compound & symmetry & case & method & remark & isotropic ⁷⁵As hyperfine coupling a [MHz] & axial ⁷⁵As hyperfine coupling b (A∥ = a + 2b) [MHz] \\
\hline
zinc-blende GaAs & F-43m & Cr on Ga's site, charge 0, spin 3/2, about C3v symmetry, nucleus: As with 3 Ga at 2.44 to 2.47 Å and 1 Cr at 2.46 Å, 2.46 Å from the atom with the most spin, mean of 3 alike & PBEsol on HSE06 geometries & the isotropic part lacks core polarization; in a test radical the isotropic part was over 25% off the all-electron value & -32.2 & -10.9 \\